Simulation summary

Compound & Symmetry & System & Theory & Remark & Result \\
\hline
FePtGeSi & No. 4 & - & DFT (PBE) & doubtful & mass per unit volume 10.68 g/cm^3; mean distance to the closest neighbouring atom 2.373 angstrom; unit-cell parameter a 4.651 angstrom; unit-cell parameter b 4.671 angstrom; lattice parameter c 5.051 angstrom; lattice parameter β (conventional cell) 94.59 deg \\
Sn$_2$Si$_2$CGe$_3$ & No. 38 & +1% uniaxial strain along [010] & SevenNet-l3i5 (machine-learned potential) & doubtful: it relaxed to a cell whose proportions differ from the given one's by over 8% & volume per atom 22.1 Å³ per atom \\
CsRbPb$_2$Br$_6$ & No. 123 & - & DFT (PBEsol) & - & calculated minimum direct band gap 1.354 eV \\
AsGaSc$_2$N$_4$ & No. 6 & - & DFT (PBEsol) & - & conduction-band effective mass 0.47 m0 \\
CaCuO2 & P4/mmm & on the lattice of CaFeO2 & DFT (PBEsol) & - & mean density of states in a window of roughly ±0.2 eV centred on E$_F$ 0.169 states/eV per atom; avg. Fermi velocity v$_F$ 6.860 10⁵ m/s \\
TaS2 & - & sheet, +2.4% biaxial strain in its plane & PW91 & without LO-TO splitting & highest-frequency Γ mode without LO–TO splitting 379 cm^-1 \\
Fe$_7$Ni & No. 229 & - & DFT (PBEsol) & - & net magnetization 2.34 μB per atom \\
SbB3N4 & Pmm2 & at 1.5 GPa & HSE06 hybrid DFT & - & calculated energy gap 0.00 eV \\